First-principles data

## Be3HgTe4 [#215]
LDA results
remark: doubtful: it includes the strain energy of another functional's geometry
energy of mixing ΔE_mix (reference states: HgTe and BeTe, both in space group F-43m): 49.68 meV per atom